First-principles data

Compound	System	Theory	Remark	E_bind (Fermi level at the host's own trapped hole's level, isolated defects minus complex) [eV]
m-HfO₂	Ba(Hf)-Si(Hf) complex	HSE06 hybrid DFT	the host may rearrange around Ba_Hf–Si_Hf(+1); a lower state of Ba_Hf–Si_Hf(+1) may be missing; the host may rearrange around Ba_Hf(+1); a lower state of Ba_Hf(+1) may be missing	1.46